First-principles data

We ran r2SCAN+rVV10//rev-vdW-DF2 on the reaction CH2NH* → CH2* + NH* on Mo(111) (remark: the same calculation in rev-vdW-DF2 missed its lab check) and found that its E_TS − E_IS, with the adsorbed reactant as initial state is 0.93 eV and its E_TS − E(gas-phase reactant) is -1.68 eV.
We ran r2SCAN meta-GGA on an O atom (bonded to 2 Ga and 2 Zn at 1.88 to 2.26 Å) in InGaZnO₄ in the amorphous phase (defect-free, quenched sample 5) (remark: such values missed their lab check; a learned potential made the glass) and found that its oxygen-17 quadrupolar coupling C_Q is -3.40 MHz and its asymmetry parameter of the nuclear quadrupole interaction is 0.88.
When one Kr atom in densified SiO₂ glass is calculated with PBE0-D3(BJ) on r2SCAN+rVV10 geometries (remark: not checked against measurements; the glass is a bond-switching model), the median permeation activation energy E_P (5 cells, maximum along the most favorable pathway through the glass, measured from the free gas) is 3.10 eV and the median of E_TS − E_min for diffusion over 5 cells (TS: highest point of the easiest path through the glass, min: lowest-energy site) is 2.80 eV.
We ran rev-vdW-DF2//r2SCAN+rVV10 on a full inhibitor layer of acetic acid (bound by AcOH + OH* → C2H3O2* + H2O) on OH-terminated amorphous HfO₂ (6.7 OH nm⁻²) (1.19 nm² cell, 6.7 molecules per nm²) (remark: r2SCAN+rVV10 missed its lab check on layers' densities and losses; one patch of a glass that a learned potential made) and found that its mean ΔE_rxn per molecule is -0.26 eV and its reaction energy for re-adsorption of the most weakly bound molecule is 0.08 eV.